Simulation summary

Calculations on an isolated pair of neutral H and Br atoms (lowest electronic state found, spin-unrestricted) with scalar-relativistic r2SCAN yield an expectation value of the S² operator with the atoms 0.6 Å apart of 0.00, an expectation value of the S² operator with the atoms 0.7 Å apart of 0.00, an expectation value of the S² operator with the atoms 0.8 Å apart of 0.00, an expectation value of the S² operator with the atoms 0.9 Å apart of 0.00, an expectation value of the S² operator with the atoms 1 Å apart of 0.00 and an expectation value of the S² operator with the atoms 1.1 Å apart of 0.00. With scalar-relativistic r2SCAN, we obtain for a single gas-phase pair of neutral Cr and Rb atoms (unrestricted formalism, lowest electronic state obtained) an expectation value of the S² operator with the atoms 1.2 Å apart of 3.76, an expectation value of the S² operator with the atoms 1.3 Å apart of 3.77, an expectation value of the S² operator with the atoms 1.4 Å apart of 3.79, an expectation value of the S² operator with the atoms 1.5 Å apart of 8.77, an expectation value of the S² operator with the atoms 1.6 Å apart of 8.79 and an expectation value of the S² operator with the atoms 1.8 Å apart of 8.83. With scalar-relativistic r2SCAN, we obtain for a single gas-phase pair of neutral Ga and As atoms (unrestricted formalism, lowest electronic state obtained) an expectation value of the S² operator with the atoms 0.6 Å apart of 0.00, an expectation value of the S² operator with the atoms 0.7 Å apart of 2.01, an expectation value of the S² operator with the atoms 0.8 Å apart of 0.00, an expectation value of the S² operator with the atoms 0.9 Å apart of 0.00, an expectation value of the S² operator with the atoms 1 Å apart of 0.00 and an expectation value of the S² operator with the atoms 1.1 Å apart of 0.00. Calculations on a single gas-phase pair of neutral Te and I atoms (unrestricted formalism, lowest electronic state obtained) with scalar-relativistic r2SCAN yield an expectation value of the S² operator with the atoms 0.35 Å apart of 3.75, an expectation value of the S² operator with the atoms 0.4 Å apart of 3.76, an expectation value of the S² operator with the atoms 0.45 Å apart of 0.75, an expectation value of the S² operator with the atoms 0.5 Å apart of 0.75, an expectation value of the S² operator with the atoms 0.6 Å apart of 3.76 and an expectation value of the S² operator with the atoms 0.7 Å apart of 3.76. Calculations on a single gas-phase pair of neutral H and Rb atoms (unrestricted formalism, lowest electronic state obtained) with scalar-relativistic r2SCAN yield an expectation value of the S² operator with the atoms 0.6 Å apart of 0.00, an expectation value of the S² operator with the atoms 0.7 Å apart of 2.00, an expectation value of the S² operator with the atoms 0.8 Å apart of 2.00, an expectation value of the S² operator with the atoms 0.9 Å apart of 2.00, an expectation value of the S² operator with the atoms 1 Å apart of 0.66 and an expectation value of the S² operator with the atoms 1.1 Å apart of 0.00. With scalar-relativistic r2SCAN, we obtain for a single gas-phase pair of neutral S and Ta atoms (unrestricted formalism, lowest electronic state obtained) an expectation value of the S² operator with the atoms 1.2 Å apart of 3.77, an expectation value of the S² operator with the atoms 1.3 Å apart of 1.39, an expectation value of the S² operator with the atoms 1.4 Å apart of 1.26, an expectation value of the S² operator with the atoms 1.5 Å apart of 1.21, an expectation value of the S² operator with the atoms 1.6 Å apart of 1.21 and an expectation value of the S² operator with the atoms 1.8 Å apart of 1.27. With scalar-relativistic r2SCAN, we obtain for a single gas-phase pair of neutral Ca and Ba atoms (unrestricted formalism, lowest electronic state obtained) an expectation value of the S² operator with the atoms 2.2 Å apart of 2.07, an expectation value of the S² operator with the atoms 2.4 Å apart of 2.18, an expectation value of the S² operator with the atoms 2.6 Å apart of 2.28, an expectation value of the S² operator with the atoms 2.8 Å apart of 2.34, an expectation value of the S² operator with the atoms 3 Å apart of 2.37 and an expectation value of the S² operator with the atoms 3.25 Å apart of 2.40. Calculations on the Ar + Ar system (two neutral atoms in free space) (unrestricted formalism, lowest electronic state obtained) with scalar-relativistic r2SCAN yield an expectation value of the S² operator with the atoms 0.45 Å apart of 2.00, an expectation value of the S² operator with the atoms 0.5 Å apart of 2.00, an expectation value of the S² operator with the atoms 0.6 Å apart of 2.01, an expectation value of the S² operator with the atoms 0.7 Å apart of 2.40, an expectation value of the S² operator with the atoms 0.8 Å apart of 2.00 and an expectation value of the S² operator with the atoms 0.9 Å apart of 2.00.